PW91 predicts that the (010) tantalum(V) oxide surface (Pmmn, #59) (13.1 Å film) has an EA of 4.4 eV. When Ta2O5 (phase not stated) is measured, the electron affinity is 3.2 eV. DFT (LDA) predicts that a 2D slab of 3R-molybdenum(IV) selenide (5 layers) (remark: doubtful) has an EA of 4.5 eV. DFT (PBEsol) gives the (111) face of cesium hexaiodoplatinate(IV) (Fm-3m, #225) (19.5 Å film) an EA of 4.9 eV. DFT (PBE) predicts that the (100) CsO<sub>3</sub>Cl surface (Pmn2<sub>1</sub>, #31) (9.8 Å film) has an EA of 1.1 eV. SCAN predicts that a 2D slab of SnBiSbTe<sub>4</sub> (R3m, #160) (1 layer) has an EA of 4.3 eV. PW91 gives the (11-20) ordered In<sub>0.5</sub>Ga<sub>0.5</sub>N surface (R3m, #160) (5.1 Å film) an EA of 4.4 eV. revPBE gives the (0001) corundum-type gallia surface (6.7 Å film) an EA of 3.8 eV. Experimentally, Ga2O3 (β) has an electron affinity of 4 eV (bulk). DFT (PBEsol) predicts that the (11-20) Li<sub>3</sub>LaCSe surface (P3m1, #156) (10.1 Å film) has an EA of 2.0 eV. DFT (PBEsol) predicts that the (001) lithium nitride hydride surface (I4<sub>1</sub>/a, #88) (12.3 Å film) has an EA of 1.4 eV. DFT (PBEsol) predicts that Te<sub>S</sub> in a sheet of indium(II) sulfide (1 in 18) (remark: doubtful) has an EA of 4.5 eV. rSCAN predicts that the (11-20) GeSi<sub>2</sub> surface (P3m1, #156) (7.8 Å film, hydrogen-capped) has an EA of 3.4 eV. rVV10 predicts that a 2D slab of Nb<sub>2</sub>S<sub>5</sub> (Pmmn, #59) (2 layers) has an EA of 5.9 eV. hybrid DFT (HSE06) predicts that the (001) InGaS<sub>3</sub> surface (C2/m, #12) (14.0 Å film) has an EA of 5.5 eV. DFT (LDA) predicts that the (110) ordered Hf<sub>0.5</sub>Ti<sub>0.5</sub>O<sub>2</sub> surface (I4<sub>1</sub>/amd, #141) (4.8 Å film) has an EA of 4.6 eV. hybrid DFT (HSE06) gives the (11-20) surface of CuPt-ordered InGaSb2 (R3m) (4.5 Å film) an EA of 3.6 eV. optB88-vdW gives a sheet of Hf2ZrS2Se4 (Cm) (1 layer) an EA of 5.3 eV. rSCAN gives P<sub>C</sub> in a sheet of carbon (3.12% P) an EA of 4.2 eV. DFT (PBE) predicts that the (11-20) Si<sub>3</sub>Ge<sub>2</sub>Sn surface (P3m1, #156) (6.0 Å film, hydrogen-capped) has an EA of 3.2 eV. DFT (PBE) gives the (11-20) NaCaLaI<sub>6</sub> surface (P312, #149) (15.9 Å film) an EA of 3.9 eV. rSCAN predicts that a 2D slab of indium zinc sulfide (remark: doubtful) has an EA of 6.6 eV. DFT (LDA) gives the (010) ordered SnSi<sub>1.5</sub>Ge<sub>1.5</sub>C surface (Cm, #8) (3.8 Å film) an EA of 4.1 eV. PBE+D3(BJ) predicts that a 2D slab of BiAlS<sub>3</sub> (P3m1, #156) (1 layer) (remark: doubtful) has an EA of 3.7 eV. optB88-vdW predicts that a 2D slab of SnSSe (P3m1, #156) (1 layer) (remark: doubtful) has an EA of 5.7 eV. DFT (PBE) predicts that the (010) In<sub>3</sub>AlGaN<sub>2</sub>Sb<sub>3</sub> surface (Cm, #8) (8.0 Å film) has an EA of 4.2 eV. PBE0@PBE predicts that the (111) Ca<sub>2</sub>OsH<sub>6</sub> surface (Fm-3m, #225) (8.3 Å film) has an EA of 0.6 eV. HSE06@PBE gives the (010) ordered Sn<sub>0.5</sub>Si<sub>0.5</sub>O<sub>2</sub> surface (Cmmm, #65) (12.8 Å film) an EA of 5.1 eV. DFT (PBE) predicts that the (100) titanium orthosilicate surface (Cmmm, #65) (6.3 Å film) has an EA of 4.7 eV. DFT (PBE) gives the (11-20) surface of Zn5S3Se2 (R3m) (7.9 Å film) an EA of 3.7 eV. HSE06@PBE gives a 2D slab of ordered GaTe<sub>0.5</sub>Se<sub>0.5</sub> (R3m, #160) (2 layers) (remark: doubtful) an EA of 3.6 eV. RPBE predicts that the (110) rock-salt scandium(III) nitride surface (9.5 Å film) has an EA of 2.4 eV. DFT (PBE) predicts that the (11-20) lonsdaleite elemental silicon surface (7.7 Å film, hydrogen-capped) has an EA of 3.2 eV. DFT (PBEsol) gives the (100) t-zirconium oxide surface (3.6 Å film) an EA of 2.7 eV. Measurements on ZrO2 (phase not stated) find an electron affinity of 2.4 eV.